DFT results

Within r²SCAN+rVV10, a surface Ti atom (bonded to 5 N, and to Cl of the adsorbate; 0.1 Å below the adsorbate-free surface's top heavy atom; one of 4 alike) beside intact adsorbed SiCl4 on bare TiN(100) surface (surface coverage 0.86 nm⁻²) (remark: at best metastable, as a reacted form is lower) is found to have a Ti-N bond length (min) of 2.01 Å, a maximum Ti–N bond length of 2.27 Å and a Ti–Cl(ads) bond length of 2.60 Å.